Calculated properties

compound; space group; functional; result
HgInAlTe4; I-4; PBE+D3(BJ); theoretical bandgap 1.04 eV
zinc-blende SiGe; -; rev-vdW-DF2; atomic volume 22.0 Å3/atom
hP12-WB2; P63/mmc; MACE-MPA-0 (machine-learned potential); "VRH shear modulus G 188.3 GPa; aggregate Young's modulus Y (VRH) 473.9 GPa; elastic constant C11 611.2 GPa; elastic constant C12 164.5 GPa; elastic constant C13 200.8 GPa; elastic constant C33 587.6 GPa"
MgCuZn; Imma; GGA-PBEsol; atomic volume 14.7 Å3/atom